r2SCAN+rVV10 predicts that AlMe3 adsorbed on AlN(10-10), with one OH on each top Al and one H on each top N (coverage 1.08 per nm², intact) (remark: the surface is metastable, as it has a lower form) has a shortest bond from adsorbate Al to surface O of 1.91 Å and a largest change in Al-C bond length on adsorption of 0.053 Å.
r2SCAN+rVV10 gives AlMe3 adsorbed on amorphous SiO2 with 2.1 OSiMe3 and 2.1 OH per nm² (coverage 0.69 per nm², intact) (remark: distant slab atoms move, so it may depend on the cell's size; one small patch, and a learned potential made the glass; the surface is metastable, as it has a lower form) a shortest bond from adsorbate Al to surface O of 2.01 Å and a largest change in Al-C bond length on adsorption of 0.031 Å.
rev-vdW-DF2 gives AlMe2(OiPr) adsorbed on Mo(110), with half a layer of O in threefold hollows (2×1) (molecularly adsorbed at 0.89 per nm²) (remark: at best metastable, as a reacted form is lower in r2SCAN+rVV10) a shortest bond from adsorbate Al to surface O of 1.87 Å.
vdW-DF2 predicts that AlCl3 over Ru(0001) partly covered by a (2×2) O adlayer of one-quarter monolayer in hcp threefold hollows (coverage 0.99 × 10¹⁴ cm⁻², molecular state) has a shortest bond from adsorbate Al to surface O of 1.82 Å.